First-principles data

With r2SCAN ΔSCF, we obtain for an In atom (neighbours O at 2.05, 2.10, 2.14, 2.25 and 2.29 Å; H at 1.97 Å; nearest metal Ga at 2.96 Å; 1.97 Å from the defect) at an O vacancy holding two H (charge 0; as two H on metals; the missing O was bonded to 3 In and 1 Zn; nearest metals Zn at 1.9 Å, In at 2.2 Å, In at 2.2 Å, In at 2.3 Å and Ga at 3.1 Å) in amorphous InGaZnO₄ quenched at 3 K/ps (remark: not checked against measurements; a learned potential made the glass) an In 3d core-level binding energy shift relative to the In average in the defect-free film of -0.33 eV.